Calculated properties

Calculations on Y5Ru4Ag (No. 123) with DFT (r2SCAN) yield a lightness (L*) of 74, a CIE 1976 a* coordinate of -3, a b* value of 9 and a CIELAB chroma C* of 9.
Calculations on LiCaPO4 (P31c) with DFT (r2SCAN) yield a distance to the convex hull of 4 meV/atom, a cohesive energy of 5.55 eV atom⁻¹ and a ρ of 2.91 g/cm³.
With r2SCAN+rVV10, we obtain for La2Y2S3 (No. 12) a stiffness matrix element C44 of 39.4 GPa, a stiffness matrix element C55 of 36.4 GPa, a stiffness matrix element C66 of 63.0 GPa, a stiffness matrix element C15 of 9.0 GPa, a stiffness matrix element C25 of -7.5 GPa and a stiffness matrix element C35 of 15.3 GPa.
With DFT (r2SCAN), we obtain for Y2CrZnAs2O2 (No. 115) an on-site magnetic moment m_Cr of 3.37 Bohr magnetons and an on-site magnetic moment m_As of -0.04 Bohr magnetons.
With DFT (r2SCAN), we obtain for AgCoSe2 (No. 11) a lightness (L*) of 73, a CIE 1976 a* coordinate of -3, a b* value of 7 and a CIELAB chroma C* of 7.
Calculations on BiFePtO6 (P-31c) with r2SCAN+U yield a Bi-site Vzz of -6.45 ×10²¹ V/m², a Bi quadrupolar asymmetry parameter ηQ of 0.10, a Bi quadrupolar coupling magnitude of 65.9 MHz, a highest nuclear quadrupole resonance frequency of bismuth of 11.0 MHz, a Fe-site Vzz of 1.00 ×10²¹ V/m² and a Fe quadrupolar asymmetry parameter ηQ of 0.06.
Calculations on Mg6AgGa5 (No. 65) with DFT (r2SCAN) yield an Ag 4d contribution to N(EF) in states per eV per Ag atom of 0.045, a Ga 4s contribution to N(EF) in states per eV per Ga atom of 0.084 and a Ga 4p contribution to N(EF) in states per eV per Ga atom of 0.42.
Calculations on Cr3Se4 (P-3m1) with r2SCAN+rVV10 yield a ρλ figure of merit along the worst transport axis of 104 ×10⁻¹⁶ Ω m² and a degree of spin polarization of the current of 100 %.